| formula | case | theory | remark | work function [eV] |
|---|---|---|---|---|
| NbWTe4 | sheet | r2SCAN | - | 5.1 |
| TaS2 | 2D sheet | PBE | - | 5.1 |
| CuS | 2D sheet, constrained to the FeS lattice | PBEsol | - | 6.2 |
| CuI2 | 2D sheet | r2SCAN | - | 6.0 |
| WNI | 2D sheet | PBE | doubtful | 5.1 |
| VTaAs2Br2 | 2D sheet, isotropic in-plane strain of +1% | LDA | doubtful | 4.3 |
| SnGeTe4 | 2D sheet | PBEsol | - | 5.0 |
| ZrCl | 2D sheet, isotropic in-plane strain of +0.8% | LDA | - | 4.0 |
| Ge2PbC3 | 2D sheet | PBE | doubtful | 3.9 |
| HfPtS2Te2 | sheet, +1.5% uniaxial strain along a shortest lattice vector, other dimensions held | PBE | - | 4.6 |
| SnTe2 | sheet | rev-vdW-DF2 | - | 5.1 |
| NbMoTe4 | 2D sheet, isotropic in-plane strain of +0.5% | PBE | - | 4.8 |
| ZrSeTe | 2D sheet | HSE06 | doubtful: this k-mesh is coarse for a metal | 4.8 |
| VTe2 | sheet, on the lattice of CrTe2 | PBE | - | 4.7 |
| MoReSe4 | 2D sheet, +2.25% uniaxial strain along the shortest lattice vector | PBE | - | 4.2 |
| WNbS2Te2 | 2D sheet | PW91 | doubtful | 4.8 |